TiTa$_2$W$_3$ (P2/m)
functional: r2SCAN
theoretical band gap: 0.00 eV